{"compound": "diffusion of subsurface P toward the Si-terminated TaSi₂(101̄2) surface", "system": "1.0 P atoms/nm², from its most stable site 2.15 to 4.3 Å deep to that up to 2.15 Å deep", "method": "BEEF-vdW on rescaled rev-vdW-DF2 geometries", "remark": "not checked against measurements; metastable, as a structure with a displaced host atom lies over 1 eV lower; a lower route may have been missed; the saddle leads to a state with a displaced host atom; not the effective barrier, as the route passes a lower minimum that would trap the atom", "ETS − EIS without zero-point energy [eV]": 0.22}
{"compound": "the reaction N2O* → N2* + O* on Ru(0001) precovered with 1.9 chd per nm²", "system": "1.59 nm² cell, chd: 1,3-cyclohexadiene", "method": "optB88-vdW//rev-vdW-DF2", "remark": "not checked against measurements", "reaction energy with each species adsorbed separately [eV]": -2.88}
{"compound": "α-Al₂O₃(0001) bearing 15.3 bridging OH per nm² (hydroxylated)", "system": "reaction O-H* + Ta(OEt)5 → O-Ta(OEt)4* + EtOH (first ligand exchange), 1.37 nm² cell", "method": "r2SCAN+rVV10", "remark": "this method missed its lab check on barriers; the path ends above the lowest product, and the step's own rise may be far lower", "maximum rise in energy from any state to a later one on the full reaction and desorption profile [eV]": 1.64}
{"compound": "interstitial Cl in amorphous InGaZnO4", "system": "at a site where it rests at charge -1 as a chloride ion, with Cl bonded to Zn at 2.39 Å, Ga at 2.57 Å, In at 2.57 Å, Fermi level at the conduction band minimum, against ½Cl2", "method": "DD-PBE0", "remark": "a learned potential made the glass; not checked against measurements; one site in one model", "energy of formation for charge state -1 [eV]": -0.22}